Formula, Space group, Functional, Result, experimental value
Sr2Cu3Zn8Al6, R-3m, DFT-PBEsol, calculated density 5.69 g/cm³; electronic DOS g(EF) 0.24 per eV per atom, -
BiSrNa, "P-62m, No. 189", DFT-r2SCAN, calculated density 5.27 g/cm³; formation energy with respect to competing phases -71 meV/atom; cohesive energy of the solid 2.64 eV per atom, -
Sn4Ag3KGe3Si3As12, "C2, No. 5", r2SCAN+rVV10, calculated density 5.33 g/cm³; formation energy with respect to competing phases 56 meV/atom; cohesive energy of the solid 3.46 eV per atom, -
Ru2VSi, P4/mmm, DFT-r2SCAN, calculated density 9.08 g/cm³; formation energy with respect to competing phases 79 meV/atom; cohesive energy of the solid 6.05 eV per atom; electronic DOS g(EF) 0.40 per eV per atom, -
SnKS2, "R-3m, No. 166", DFT-r2SCAN, calculated density 3.61 g/cm³; formation energy with respect to competing phases 121 meV/atom; cohesive energy of the solid 3.33 eV per atom; electronic DOS g(EF) 0.88 per eV per atom, -
cristobalite-type PON, "I212121, No. 24", DFT-r2SCAN, calculated density 2.71 g/cm³; formation energy with respect to competing phases -56 meV/atom; cohesive energy of the solid 4.96 eV per atom, -
TiMnSiO5, "P-1, No. 2", r2SCAN+U, calculated density 3.81 g/cm³; formation energy with respect to competing phases 25 meV/atom, -
W3TaHfC2, "I4mm, No. 107", DFT-r2SCAN, calculated density 16.12 g/cm³; formation energy with respect to competing phases 135 meV/atom; cohesive energy of the solid 8.03 eV per atom; electronic DOS g(EF) 0.52 per eV per atom, -
Mn2SiO4, "Fd-3m, No. 227", r2SCAN+U, calculated density 4.57 g/cm³; formation energy with respect to competing phases 69 meV/atom, "Mn2SiO4 (tephroite, Pnma): density = 4.043 g/cm³"
CuNaO2, "Pnma, No. 62", r2SCAN+U, calculated density 4.38 g/cm³; formation energy with respect to competing phases 15 meV/atom, -
Rh3SbS6, "R3, No. 146", DFT-r2SCAN, calculated density 5.69 g/cm³; formation energy with respect to competing phases 123 meV/atom; cohesive energy of the solid 4.10 eV per atom; electronic DOS g(EF) 0.27 per eV per atom, -
AlSbO4, "Cmmm, No. 65", DFT-r2SCAN, calculated density 5.77 g/cm³; formation energy with respect to competing phases 8 meV/atom; cohesive energy of the solid 5.22 eV per atom, -
Bi2YLi, "P4/nmm, No. 129", DFT-r2SCAN, calculated density 8.08 g/cm³; formation energy with respect to competing phases 49 meV/atom; cohesive energy of the solid 3.30 eV per atom; electronic DOS g(EF) 0.31 per eV per atom, -
PbYBiZrO6, P1, r2SCAN+rVV10, calculated density 7.57 g/cm³; formation energy with respect to competing phases 43 meV/atom; cohesive energy of the solid 5.97 eV per atom, -
Hg4As3P5, "P1, No. 1", r2SCAN+rVV10, calculated density 6.77 g/cm³; formation energy with respect to competing phases 35 meV/atom; cohesive energy of the solid 2.46 eV per atom, -
Ta5CN4, "Amm2, No. 38", DFT-r2SCAN, calculated density 14.83 g/cm³; formation energy with respect to competing phases 86 meV/atom; cohesive energy of the solid 7.79 eV per atom; electronic DOS g(EF) 0.43 per eV per atom, -